First-principles data

When Ga_Au at the (111) CTB in gold in Fm3̄m is calculated with r2SCAN (VASP), the relaxation volume Ω_rel in the bulk-like region distant from the fault is -1.4 Å^3.
We ran r2SCAN+rVV10 on initially clean m-ZrO₂(001) after O → 2 Br exchange at 2.8 O/nm² (rearranged structure) (surface unit cell of 1.07 nm²) (remark: a rebuilt layer, which a real surface needn't reach) and found that its broken backbonds per supercell is 4.
When Mn_1 on Ag(110) is calculated with r2SCAN+rVV10 (remark: this method missed its lab check on barriers), the lowest hopping diffusion barrier is 0.175 eV, the adatom migration barrier for hopping in the second most favourable direction is 0.960 eV and the surface exchange barrier is 0.180 eV.
We ran r2SCAN+rVV10 on a short-circuited Pt(111)/Hf₀.₅Zr₀.₅O₂(111)/Pt(111) capacitor with the film in the ferroelectric Pca2_1 phase (6 cation planes thick, ordered alloy, fcc Pt strained to fit the film, abrupt single-domain model, polarization counted from cubic fluorite, with 1/2 O removed for each outermost cation at its top interface, polarized away from the top interface, at the interface that the polarization points toward) (remark: not checked against measurements) and found that its areal density of contacts between zirconium in the film and platinum in the electrode is 15.5 per nm², its length of the shortest contact between zirconium in the film and platinum in the electrode is 2.85 Å and its average Zr(film)–Pt(electrode) contact distance is 3.31 Å.
When an In atom (neighbours O at 2.04, 2.07, 2.10, 2.24, 2.30 and 2.62 Å; nearest metal Ga at 2.95 Å; 3.1 Å from the defect) at interstitial H (charge +1; as a hydroxyl; nearest metals Ga at 2.5 Å, In at 2.7 Å, Ga at 2.9 Å, In at 3.1 Å and Zn at 3.1 Å) in InGaZnO₄ (amorphous, quench rate = 3 K/ps) is calculated with HSE06 on r2SCAN geometries (remark: such values missed their lab check, which had only other elements; a learned potential made the glass), the indium-115 quadrupolar coupling C_Q is 311 MHz and the asymmetry parameter η of the electric field gradient tensor is 0.71.
We ran PBEsol ΔSCF on HSE06 geometries on an added N atom (bonded to 3 Si at 1.83 to 1.85 Å; 1.8 Å into the Si from the interface) at a Si dangling bond (backed by three Si) with N in place of the Si (charge 0; 1.8 Å into the Si from the interface) in a stack of nitrogen-containing SiO₂ on the (001) surface of silicon (remark: atoms' shifts narrowly missed their lab check; one small model of the interface) and found that its N 1s BE (vs. Si VBM, calibrated to one measured peak) is 397.64 eV.
We ran r2SCAN+rVV10 on the ligand transfer Cl* + Hacac → acac* + HCl, which hands acac to a top Hf atom (originally bonded to 4 O and 3 Cl) on chlorine-terminated m-HfO₂(1̄11) with a Cl surface density of 9.2 nm⁻² (surface unit cell of 1.31 nm²) (remark: a far lower form of the product probably exists; includes the strain of a crowded layer) and found that its reaction ZPE change, ΔZPE_rxn (separated products minus separated reactants) is -0.10 eV.
We ran PBE0-D3(BJ)/SMD//B3LYP-D4 with no outer waters on the complexation equilibrium [Cr(C₂H₃O₂)(H₂O)₅]²⁺ + C₂H₃O₂⁻ ⇌ [Cr(C₂H₃O₂)₂(H₂O)₄]⁺ + H₂O in water (ligand, in any protonation state: acetate) (remark: the same calculation in ωB97M-V/SMD missed its lab check; the method's mean absolute error on like measurements is 10.0 log units) and found that its log10 K_assoc at T = 25 °C is 12.5.
We ran ωB97M-V/SMD//B3LYP-D4 with no outer waters on the aqueous equilibrium [Co(C2H3N3)(H2O)5]³⁺ + C2H3N3 ⇌ [Co(C2H3N3)2(H2O)4]³⁺ + H2O (ligand, in any protonation state: 1,2,4-triazole) (remark: this method missed its lab check; the method's mean absolute error on like measurements is 9.3 log units) and found that its log10 K_assoc at T = 25 °C is 7.9 and its standard Gibbs free energy change for the reaction at 25 °C is -44.8 kJ/mol.
We ran HSE06 ΔSCF on r2SCAN geometries on a hydroxyl's O at interstitial H (charge +1) in amorphous In-Ga-O with In:Ga = 1:5 (remark: a learned potential made the glass; without the cell's charged background, about 0.2 eV higher per unit of positive charge; some sites include a lasting rearrangement of the glass) and found that its average O 1s binding energy shift of 32 sites with respect to the O average in the defect-free film is 1.31 eV, its O 1s core-level binding energy shift relative to the O average in the defect-free film (minimum over 32 sites) is 0.16 eV, its O 1s core-level binding energy shift relative to the O average in the defect-free film (maximum over 32 sites) is 2.01 eV, its O 1s XPS binding-energy shift from the element's average in the defect-free film (mean over the 14 sites 2-fold coordinated by Ga) is 1.46 eV, its average O 1s BE shift for the 5 sites with 2 In and 1 Ga nearest neighbors (vs. the O mean in the defect-free film) is 1.36 eV and its average O 1s BE shift for the 9 sites with 1 In and 1 Ga nearest neighbors (vs. the O mean in the defect-free film) is 1.01 eV.
When the aqueous cleavage of the Si-H bond of Si(OH)3-H by F⁻ with NH4⁺ (3 additional explicit water molecules, 1 M preassociated etchant, associative pathway) is calculated with ωB97M-V/C-PCM//B3LYP-D4 (remark: this method missed its lab check), the Gibbs free energy of the reactant complex relative to the separated reactants at 25 °C is 9.8 kJ/mol, the Gibbs energy of activation Δ‡G for TS1 measured from the isolated reactants (formation of the Si-F bond, 25 °C) is 34.0 kJ/mol, the G_rel of the intermediate (adduct, 25 °C, separated reactants as reference) is 19.8 kJ/mol, the free energy of the Si–H cleavage/H-transfer transition state TS2 at 25 °C relative to the reactants at infinite separation is 73.2 kJ/mol and the G(product complex) − G(separated reactants) at 25 °C is -71.6 kJ/mol.
We ran PBEsol ΔSCF on r2SCAN+rVV10 geometries on a surface O atom (bonded to 2 Al, and to Al of the adsorbate; accepting an H bond from O; 0.1 Å below the adsorbate-free surface's top heavy atom) beside the adsorbed product of the step O-AlMe(OiPr)* + O3 → O-Al(OiPr)(OOOMe)* (earlier: AlMe2(OiPr) monomer binds at O-H and loses Me as CH4) on hydroxylated α-Al₂O₃(0001) surface with 15.3 bridging OH groups per nm² (at a coverage of 0.73/nm²) (remark: its lab check passed, but had no case like this; the product may have lower forms) and found that its O 1s binding energy (referenced to the vacuum level of the adsorbate-free surface, calibrated to one measured line) is 534.01 eV and its binding energy offset of the oxygen 1s photoemission peak from the substrate's own peak is -0.33 eV.